TiMnAs [P-62m] by PET-OMat-S (machine-learned potential) -> V/N 14.1 Å³/atom
Mo5Ta3 [R32, rhombohedral] by EAM (force field) (remark: without LO-TO splitting) -> highest-frequency Γ mode without LO–TO splitting 283 1/cm
FeV2InN [P4/mmm] by PET-OMat-S (machine-learned potential) -> single-crystal elastic constant C44 83.40 GPa, Poisson's ratio (Hill) 0.301, longitudinal wave velocity of the polycrystalline aggregate 5.642 km s⁻¹, shear sound speed (polycrystalline) 3.011 km s⁻¹, Debye temperature from elastic constants 429.4 K
Hf2La2O5Se2 [I4/mmm, tetragonal], (001)-plane biaxial strain: +1.5%, cell clamped out of plane by PBEsol (remark: doubtful: two programs disagree under PBEsol) -> energy relative to the unstrained structure 7.141 meV per atom
Pu4LuCo3 [I4/mcm] by r²SCAN (remark: doubtful) -> shear sound speed (polycrystalline) 1.164 km s⁻¹, Debye temperature from elastic constants 142.3 K
MnCu4S5 [I-4] by BEEF-vdW (remark: doubtful: it includes the strain energy of another functional's geometry) -> E_f -0.34 eV/atom
RhSrNaF6 [P312, trigonal] by HSE06 -> calculated lowest direct bandgap 4.694 eV
InMg7 [P-6m2, hexagonal] by MACE-MPA-0 (machine-learned potential) -> min. optical phonon freq. at Γ (imag. as negative) 80.83 1/cm
C6H17SbN2O5 [P-1, triclinic] by r²SCAN (remark: doubtful: it includes the strain energy of another functional's geometry) -> E_f -0.47 eV/atom
AlZn3Pt4 [I4/mmm, tetragonal] by HSE06 -> single-crystal elastic constant C33 262.7 GPa, single-crystal elastic constant C44 80.16 GPa, Poisson's ratio (Hill) 0.313, longitudinal wave velocity of the polycrystalline aggregate 4.537 km s⁻¹, shear sound speed (polycrystalline) 2.369 km s⁻¹, Debye temperature from elastic constants 325.4 K
Zr2Te [Cmcm, orthorhombic], (010)-plane biaxial strain: +3%, cell clamped out of plane by MACE-MPA-0 (machine-learned potential) -> energy relative to the unstrained structure 25.91 meV per atom, mean in-plane normal stress in the tension-positive convention 5.765 GPa
Nb7V [P4/mmm, tetragonal] by r²SCAN -> density of electronic states g(E) within roughly 0.2 eV on either side of the Fermi level 1.531 states/eV per atom
MnPd4 [P-1] by PET-OMat-S (machine-learned potential) -> GH 47.97 GPa, Hill Young's modulus EH 127.5 GPa, Poisson's ratio (Hill) 0.329, longitudinal wave velocity of the polycrystalline aggregate 4.234 km s⁻¹, shear sound speed (polycrystalline) 2.138 km s⁻¹, Debye temperature from elastic constants 288.0 K
Mn2OsSi [F-43m] by RPA@PBEsol (remark: doubtful: it includes the strain energy of another functional's geometry) -> E_f -0.29 eV/atom
Ge2SeTe [Cm, monoclinic] by r2SCAN+rVV10 -> calculated electronic band gap 0.69 eV
Al2Nb4CN [P-31m, trigonal] by r²SCAN -> crystallographic density Dx 6.549 g/cm^3, average nearest-neighbor distance ⟨dNN⟩ 2.342 Å, a-axis lattice constant 5.333 Å, cell length c 13.94 Å, Nb-site bond length averaged over the 3 nearest neighbours 2.175 Å